| Formula | Symmetry | Case | Method | Remark | Result |
|---|---|---|---|---|---|
| the product complex of the gas-phase reaction HfI4 + Si(NH2)3 → HfI3 + SiI(NH2)3 | - | doublet; second reactant: a molecular model of a K centre, which is a threefold Si with an unpaired electron; surface modeled: silicon nitride | PW6B95-D3(BJ)//ωB97X-D3(BJ) | not checked against measurements; strong spin-orbit coupling is left out | enthalpy relative to the separated reactants at 298 K -137.9 kJ mol⁻¹ |
| gaseous imidazole⁺ | - | doublet, cation of: imidazole | ωB97X-D3(BJ) | - | lowest CH Hirshfeld group charge 0.27 e; most positive CH group charge (Hirshfeld) 0.35 e; NH group charge (Hirshfeld) 0.21 e; net Hirshfeld charge on the nitrogen atom carrying no hydrogen atoms -0.14 e; lowest Hirshfeld group spin population ρ_s(CH) 0.29; highest CH group spin population (Hirshfeld) 0.37 |
| Pd cluster with 5 atoms on Mo(110) | - | prior to any reaction with the substrate | PBEsol | the same calculation in r2SCAN+rVV10 missed its lab check | energy of the heaped or upright form less the flat-lying form 1.65 eV |
| β-Si₃N₄(0001) (NH₂: 6.0 nm⁻², NH: 6.0 nm⁻²) | - | etch step (*N)2(*NH)HfF + HF(g) + H2O(g) → (*N)2HfF2···*NH2 + H2O(g) (HF adding across the Hf-N back bond (to *NH), with H2O as the proton's relay; Hf in place of the reacting Si atom; the site also has a dative bond to *NH), in-plane cell area of 1.50 nm² | RPBE//r²SCAN+rVV10 | r2SCAN+rVV10 missed its lab check on barriers | activation barrier relative to the adsorbed reactants 0.44 eV; TS energy relative to isolated reactants 0.18 eV; reverse barrier from the adsorbed products 0.95 eV; overall E_a (max. rise from any state to a later one, incl. desorption) 0.44 eV |
| elementary step HI(ads) + Cl(ads) → HCl(ads) + I(ads) on Ru(0001) | - | - | harmonic transition-state theory on optB88-vdW//rev-vdW-DF2 | the same calculation in rev-vdW-DF2 missed its lab check on barriers | log10 of the reverse reaction rate per site in s⁻¹ at unit coverages and 300 °C 8.3 |
| alpha-quartz SiO2 | P3221 | C on Si's site next to Ge on Si's site, charge +1, spin 1/2, about C1 symmetry, nucleus: O with 1 Si at 1.66 Å, with the most spin | HSE06 | - | p contribution to the site's PAW-sphere spin magnetisation 0.720 electrons |
| gas-phase dissociation SnCl4(py) → SnCl3(py) + Cl | - | py: pyridine | r²SCAN-D4//ωB97X-D3(BJ) | not checked against measurements | ΔE_diss(0 K) 3.29 eV |
| Ta cluster with 3 atoms on Ti(0001) | - | putative global minimum, unreacted with the surface | PBEsol | the same calculation in r2SCAN+rVV10 missed its lab check; the program warned about an electronic state; the slab's magnetism may be an artefact | energy released per atom when isolated adatoms aggregate into the cluster (positive if exothermic) 1.06 eV; energy per atom relative to the bulk metal 1.00 eV; E_b = (E_slab + n E_atom − E_cluster/slab)/n 7.93 eV |
| O adatom on a freestanding SnO monolayer | - | - | rev-vdW-DF2 | not checked against measurements | binding energy of the free neutral atom to the sheet (positive if bound) 4.14 eV |
| amorphous InGaZnO4 of low density (5.24 g/cm³) | - | In atom (neighbours O at 2.09, 2.10, 2.10, 2.14 and 2.23 Å; nearest metal Zn at 2.93 Å; 3.35 Å from the defect) at interstitial H (charge 0; as H on metal; nearest metals Zn at 1.8 Å, Ga at 3.1 Å, Zn at 3.2 Å, In at 3.2 Å and In at 3.3 Å) | LAK on r²SCAN geometries | a learned potential made the glass; the isotropic part lacks core polarization; this form is never the stable one in HSE06 | isotropic part of the ¹¹⁵In hyperfine tensor -18.9 MHz; ¹¹⁵In HFCC (smallest-magnitude principal component) -18.4 MHz; ¹¹⁵In hyperfine interaction along the principal axis of second-strongest coupling -18.9 MHz; largest-magnitude principal value of the ¹¹⁵In hyperfine tensor -19.2 MHz |
| Ti-N cleavage by F⁻(aq) in Ti(OH)₃-NHTi(OH)₃ (oxidized Ti nitride surface, cluster model) | - | 3 extra explicit H2O, [etchant] = 1 M, incoming ligand coordinates to the metal first | ωB97M-V/SMD//B3LYP-D4 | this method missed its lab check; the change with temperature is unreliable; the metal has fewer neighbors than in many solids, so may react far more easily than its film; the metal may hold too few waters; ωB97M-V's barriers on metals are below measured ones; forms with a further bridge, which can be much lower, were left out | Δ‡G at 80 °C (greatest increase from the reactants or any preceding local minimum) 20.1 kJ mol⁻¹; log10 of the pseudo-first-order Eyring rate constant per bond in s⁻¹ at 80 °C and 1 mol/L etchant 9.9 |
| gas-phase reaction (CH3)3CNH2 → CH3C(CH3)CH3 + NH2 | - | - | ωB97M(2)//PBE0-D3(BJ) | not checked against measurements | enthalpy of reaction at 298 K 364.3 kJ mol⁻¹ |
| vacancy-compensated Mg-doped HfO₂ (monoclinic, P21/c) with 3.12% Mg on cation sites and 1.56% vacancies on O sites | - | stress-free, Hf₃₁MgO₆₃ SQS supercell, one configuration | r²SCAN+rVV10 | - | Mg effective coordination number 5.8; average length of bonds to Mg 2.117 angstrom; Hf effective coordination number 6.7; average length of bonds to Hf 2.122 angstrom; O effective coordination number 3.4; average length of bonds to O 2.123 angstrom |
| 4H-SiC | P6₃mc | P-on-C substitution neighboring a N-on-C substitution, 4H, q = 0, sites: C (4 Si at 1.89 Å) and C (4 Si at 1.88–1.90 Å) | r2SCAN | - | q_Bader(C) for one atom 5.6 Å from the defect center -2.74 e |
| dissociative attachment process e + CF₃CHFCHF₂ → F⁻ + CF₃CHFCHF in the gas phase | - | parent molecule: 1,1,1,2,3,3-hexafluoropropane | CCSD(T)//ωB97X-D3(BJ) | not checked against measurements | thermochemical threshold at 0 K 1.65 eV |
| an adlayer of atomic I on Si-terminated Mo3Si(110) | - | 1.35 nm² cell | rev-vdW-DF2 | not checked against measurements | mean reaction energy per adsorbate for forming the adlayer from I2(g), at 7.4 nm⁻² -1.28 eV |